First-principles data

When gaseous SbHCl2 (name: dichlorohydridoantimony) is calculated with binary-encounter-Bethe (BEB) theory on Hartree-Fock orbitals with an ωB97M-V threshold (remark: not checked against measurements), the σ_ion (total, electron impact, 100 eV) is 10.2 Å², the σ_ion (total, electron impact, 200 eV) is 7.65 Å², the σ_ion (total, electron impact, 500 eV) is 4.30 Å² and the σ_ion (total, electron impact, 1000 eV) is 2.56 Å². When polar orthorhombic (Pca21) HfO2 with In on 18.8% of the cation sites and compensating vacancies on 4.69% of the O sites (stress-free, one quasi-random Hf26In6O61 cell, single domain, axis 1 the long one and 3 along the polarization as counted from fluorite) is calculated with hybrid DFT (HSE06) (remark: not checked against measurements; the polar phase is strongly distorted; functionals disagree widely), the piezoelectric tensor component d33 is 1.2 pm/V and the piezoelectric strain coefficient d33,f of a laterally clamped film, along c is 0.35 pm/V. We ran r2SCAN ΔSCF on HSE06 geometries on an N atom (bonded to 3 Si at 1.70 to 1.84 Å; 1.7 Å from the defect's centre; 1.3 Å into the amorphous Si3N4 from the interface) at a Si dangling bond (backed by three N) (charge +1; 2.5 Å into the amorphous Si3N4 from the interface) in a stack of model structure 2 for Si₃N₄ capped with SiO₂ (remark: atoms' shifts narrowly missed their lab check; one small model of the interface) and found that its ΔEB(N 1s) referenced to the average line position inside the a-Si₃N₄ layer without the defect is 1.72 eV. When the gas-phase dissociation HfH(NMe2) → Hf(NMe2) + H is calculated with CCSD(T)//ωB97X-D3(BJ) (remark: not checked against measurements; the spin-orbit correction may lower a closed shell slightly too much), the bond dissociation energy at 0 K is 2.95 eV.